Computed values

bimolecular gas-phase insertion step GeH2 + WCl5 → W(GeH2Cl)Cl4; ωB97X-D3(BJ) (remark: the bond is only partly broken in the product); Hirshfeld charge on W in the product: 0.36 e; Hirshfeld charge on Ge in the product: 0.26 e
gas-phase addition WOF4 + SiCl(CH3)3 → W(Si(CH3)3(O))ClF4; ωB97X-D3(BJ); Hirshfeld charge on W in the product: 0.89 e; Hirshfeld charge on Si in the product: 0.47 e